ZrAu (Cmcm) by r2SCAN, with independent particles → imaginary refractive index k of the film at 365 nm 2.16, real part of the film's complex refractive index at 365 nm 2.44
Co (cobalt) (Fm-3m) by r2SCAN, with independent particles → imaginary refractive index k of the film at 365 nm 3.49, real part of the film's complex refractive index at 365 nm 2.34
Co3PdO6 (P2/m) by r2SCAN with the gap of HSE06, with independent particles → imaginary refractive index k of the film at 365 nm 2.18, real part of the film's complex refractive index at 365 nm 3.48
LaAu3Si2 (P6/mmm) by r2SCAN, with independent particles → imaginary refractive index k of the film at 365 nm 2.44, real part of the film's complex refractive index at 365 nm 2.33
Sc2SbTe (P63/mmc) by r2SCAN+rVV10, with independent particles → imaginary refractive index k of the film at 365 nm 1.78, real part of the film's complex refractive index at 365 nm 2.85
Heusler SnHfCo2 (Fm-3m) by r2SCAN, with independent particles → imaginary refractive index k of the film at 365 nm 2.81, real part of the film's complex refractive index at 365 nm 3.97
PbSc (P4/mmm) by r2SCAN, with independent particles → imaginary refractive index k of the film at 365 nm 2.80, real part of the film's complex refractive index at 365 nm 2.33
BiY2O2 (I4/mmm) by r2SCAN, with independent particles → imaginary refractive index k of the film at 365 nm 0.82, real part of the film's complex refractive index at 365 nm 2.83
Sn2Sc (I41/amd) by r2SCAN, with independent particles → imaginary refractive index k of the film at 365 nm 3.16, real part of the film's complex refractive index at 365 nm 2.35
Cu3SiS4 (I-42m) by r2SCAN, with independent particles → imaginary refractive index k of the film at 365 nm 0.29, real part of the film's complex refractive index at 365 nm 3.01
Al3SrLi9 (C2/m) by r2SCAN, with independent particles → imaginary refractive index k of the film at 365 nm 2.40, real part of the film's complex refractive index at 365 nm 1.14
Ta3MoS8 (Cm) by r2SCAN+rVV10, with independent particles → imaginary refractive index k of the film at 365 nm 1.14, real part of the film's complex refractive index at 365 nm 3.38
Nd2Pt3P (Fmmm) by r2SCAN, with independent particles → imaginary refractive index k of the film at 365 nm 2.32, real part of the film's complex refractive index at 365 nm 2.31
Ba2VO4 (P21/c) by r2SCAN with the gap of HSE06, with independent particles → imaginary refractive index k of the film at 365 nm 0.05, real part of the film's complex refractive index at 365 nm 2.03
Ag3Pd2Sr (P6/mmm) by r2SCAN, with independent particles → imaginary refractive index k of the film at 365 nm 2.34, real part of the film's complex refractive index at 365 nm 1.98
Pd4Ti3 (I4/mmm) by r2SCAN, with independent particles → imaginary refractive index k of the film at 365 nm 3.21, real part of the film's complex refractive index at 365 nm 3.11
Hg2Ni2Tm3 (Cmmm) by r2SCAN+rVV10, with independent particles → imaginary refractive index k of the film at 365 nm 2.57, real part of the film's complex refractive index at 365 nm 2.08
Pt3Co13 (P-6m2) by r2SCAN+rVV10, with independent particles → imaginary refractive index k of the film at 365 nm 3.31, real part of the film's complex refractive index at 365 nm 1.75
ScCo3B2 (P6/mmm) by r2SCAN, with independent particles → imaginary refractive index k of the film at 365 nm 2.39, real part of the film's complex refractive index at 365 nm 2.53
Heusler GaMnCo2 by r2SCAN, with independent particles → imaginary refractive index k of the film at 365 nm 3.67, real part of the film's complex refractive index at 365 nm 2.20
FeTiSb (F-43m) by r2SCAN+rVV10, with independent particles → imaginary refractive index k of the film at 365 nm 2.71, real part of the film's complex refractive index at 365 nm 3.43
ZrBi6O12 (R-3) by r2SCAN, with independent particles → imaginary refractive index k of the film at 365 nm 0.16, real part of the film's complex refractive index at 365 nm 2.70
hexagonal barium titanium selenide by r2SCAN+rVV10, with independent particles → imaginary refractive index k of the film at 365 nm 1.39, real part of the film's complex refractive index at 365 nm 2.77
Cs6Ni5F16 (Cmce) by r2SCAN with the gap of HSE06, with independent particles → imaginary refractive index k of the film at 365 nm 0.00, real part of the film's complex refractive index at 365 nm 1.52
SnZnLa (P63/mmc) by r2SCAN, with independent particles → imaginary refractive index k of the film at 365 nm 2.64, real part of the film's complex refractive index at 365 nm 2.35
Mn3Pt7 (C2/m) by r2SCAN, with independent particles → imaginary refractive index k of the film at 365 nm 3.40, real part of the film's complex refractive index at 365 nm 2.21
Sc6Al2O (Fm-3m) by r2SCAN, with independent particles → imaginary refractive index k of the film at 365 nm 1.83, real part of the film's complex refractive index at 365 nm 1.86
LiPrAs (P4/nmm) by r2SCAN, with independent particles → imaginary refractive index k of the film at 365 nm 2.01, real part of the film's complex refractive index at 365 nm 3.29
AlY5Te4 (I4/m) by r2SCAN, with independent particles → imaginary refractive index k of the film at 365 nm 1.33, real part of the film's complex refractive index at 365 nm 2.50
Ir2YP (I41/amd) by r2SCAN, with independent particles → imaginary refractive index k of the film at 365 nm 2.37, real part of the film's complex refractive index at 365 nm 2.54
Zr4ON (I41md) by r2SCAN, with independent particles → imaginary refractive index k of the film at 365 nm 2.39, real part of the film's complex refractive index at 365 nm 2.28
CuAu-ordered InAlAs2 (P-4m2) by r2SCAN+rVV10 with the gap of HSE06, with independent particles → imaginary refractive index k of the film at 365 nm 1.34, real part of the film's complex refractive index at 365 nm 3.76